| compound | system | theory | remark | result |
|---|---|---|---|---|
| a-SiO2 with an OH site density of 4.1 sites/nm² | reaction O-H* + HfCl4 → O-HfCl3* + HCl at a full inhibitor layer of butyl(dimethylamino)dimethylsilane (bound by SiMe2(nBu)(NMe2) + H* → SiC6H15* + C2H7N; 2.1 per nm²), 1.45 nm² slab cell, gas phase at 10 Pa | transition-state theory on ωB97M-V//r²SCAN+rVV10 | not checked against measurements; an unconfirmed saddle; one patch of a glass that a learned potential made; the separated products may be too high; the slab has a lower form; with estimated vibrations | log10(r_net / s⁻¹) per site at 150 °C, competing reactions neglected 0.2; log10(r_net / s⁻¹) per site at 250 °C, competing reactions neglected 0.1; log10(r_net / s⁻¹) per site at 350 °C, competing reactions neglected 0.0 |
| bare Mo(110) | reaction [C6H17N2Si]* + Mo(NtBu)2(NMe2)2 → NMe2* + [C6H17N2Si]Mo(NtBu)2(NMe2)* (Mo(NtBu)2(NMe2)2 = bis(tert-butylimido)bis(dimethylamido)molybdenum) at a full inhibitor layer of bis(dimethylamino)dimethylsilane (bound by SiMe2(NMe2)2 → SiC6H17N2* + ½ H2; 2.0 per nm²), 1.54 nm² cell, gas at 10 Pa | transition-state theory on optB88-vdW//r²SCAN+rVV10 | not checked against measurements; a higher saddle may lie on the way; from a constrained structure, not a true saddle; with estimated vibrations | log10(r_net / s⁻¹) per site at 150 °C, competing reactions neglected -34.9; log10(r_net / s⁻¹) per site at 250 °C, competing reactions neglected -29.4; log10(r_net / s⁻¹) per site at 350 °C, competing reactions neglected -25.8 |
| amorphous Si3N4 with 4.3 NH2 and 4.3 NH per nm², carrying the product of RuO4 → RuO4* (with new covalent bonds) | reaction RuO2(μ-O)2* + H2 → (RuO2(μ-O)2·H2)* (with its H-H bond parted), 1.16 nm² slab cell, gas phase at 10 Pa | transition-state theory on rev-vdW-DF2//r²SCAN+rVV10 | not checked against measurements; a spin crossing wasn't calculated; its edge-sharing tetrahedra may be unusually reactive; one patch of a glass that a learned potential made; the precursor's own reaction is doubtful; the slab has a lower form | log10(r_net / s⁻¹) per site at 150 °C, competing reactions neglected -3.4; log10(r_net / s⁻¹) per site at 250 °C, competing reactions neglected -2.3; log10(r_net / s⁻¹) per site at 350 °C, competing reactions neglected -1.5; log10(r_net / s⁻¹) per site at 450 °C, competing reactions neglected -1.0 |
| clean (0001) surface of ruthenium | reaction Hf(NMe2)4 → Hf(NMe2)3* + NMe2* (Hf(NMe2)4 = tetrakis(dimethylamido)hafnium) at a full inhibitor layer of acetylacetone (enol) (bound by Hacac → C5H7O2* + ½ H2; 2.5 per nm²), less one molecule per cell,, 1.57 nm² slab cell, gas phase at 10 Pa | transition-state theory on optB88-vdW//r²SCAN+rVV10 | not checked against measurements; from a constrained structure, not a true saddle; other bonds change too; the inhibitors move aside, over an unknown barrier; the product can fall back, so it assumes a further step that takes 1 s; with estimated vibrations | log10(r_net / s⁻¹) per site at 150 °C, competing reactions neglected -19.0; log10(r_net / s⁻¹) per site at 250 °C, competing reactions neglected -19.2; log10(r_net / s⁻¹) per site at 350 °C, competing reactions neglected -19.3 |
| amorphous HfO2 with 6.7 OH per nm² | reaction [C5H7O2]* + HfCp2Cl2 → Cl* + [C5H7O2]Hf(C5H5)2Cl* (HfCp2Cl2 = dichlorobis(cyclopentadienyl)hafnium) at a full inhibitor layer of acetylacetone (enol) (bound by Hacac + OH* → C5H7O2* + H2O; 3.3 per nm²), 1.19 nm² cell, gas at 10 Pa | transition-state theory on ωB97M-V//r²SCAN+rVV10 | not checked against measurements; from a constrained structure, not a true saddle; one patch of a glass that a learned potential made; the product can fall back, so it assumes a further step that takes 1 s; with estimated vibrations | log10(r_net / s⁻¹) per site at 150 °C, competing reactions neglected -16.1; log10(r_net / s⁻¹) per site at 250 °C, competing reactions neglected -13.3; log10(r_net / s⁻¹) per site at 350 °C, competing reactions neglected -12.9 |
| bare W(110) | reaction MoCl5 → MoCl4* + Cl* at a full inhibitor layer of 1,3-diisopropylimidazol-2-ylidene (bound by IiPr → C9H15N2* + ½ H2; 1.3 per nm²), 1.48 nm² cell, gas at 10 Pa | transition-state theory on r²SCAN+rVV10 | not checked against measurements; an unconfirmed saddle; other bonds change too; the inhibitors move aside, over an unknown barrier; with estimated vibrations | log10(r_net / s⁻¹) per site at 250 °C, competing reactions neglected 4.1; log10(r_net / s⁻¹) per site at 400 °C, competing reactions neglected 4.0; log10(r_net / s⁻¹) per site at 550 °C, competing reactions neglected 3.8 |
| pristine TiN(100) | reaction [C2H3O2]* + WF6 → F* + [C2H3O2]WF5* at a full inhibitor layer of acetic acid (bound by AcOH → C2H3O2* + ½ H2; 5.6 per nm²), less one molecule per cell,, 1.78 nm² slab cell, gas phase at 10 Pa | transition-state theory on r²SCAN+rVV10 | not checked against measurements; from a constrained structure, not a true saddle; other bonds change too; the product can fall back, so it assumes a further step that takes 1 s; with estimated vibrations | log10(r_net / s⁻¹) per site at 250 °C, competing reactions neglected -15.5; log10(r_net / s⁻¹) per site at 400 °C, competing reactions neglected -12.1; log10(r_net / s⁻¹) per site at 550 °C, competing reactions neglected -9.9 |
| a-Al2O3 with an OH site density of 7.2 sites/nm² | reaction MoCl5 → MoCl4* + Cl* at a full inhibitor layer of phenol (bound by phenol + OH* → C6H5O* + H2O; 3.6 per nm²), less one molecule per cell,, 1.11 nm² slab cell, gas phase at 10 Pa | transition-state theory on optB88-vdW//r²SCAN+rVV10 | not checked against measurements; from a constrained structure, not a true saddle; one patch of a glass that a learned potential made; the product can fall back, so it assumes a further step that takes 1 s; the slab has a lower form; with estimated vibrations | log10(r_net / s⁻¹) per site at 250 °C, competing reactions neglected -10.2; log10(r_net / s⁻¹) per site at 400 °C, competing reactions neglected -10.6; log10(r_net / s⁻¹) per site at 550 °C, competing reactions neglected -11.2 |